Q: What does vdW-DF2 give for Zr(NMe2)4 adsorbed on TiN(111), with a full layer of O in the places of the next N (molecularly adsorbed at 0.68 per nm²) (remark: partly dissociated, with a bond stretched by over 18%; an idealized termination; at best metastable, as a reacted form is lower in r2SCAN+rVV10; a bond of the surface opens)?
A: The shortest N-Ti bond length between adsorbate and surface is 2.01 Å.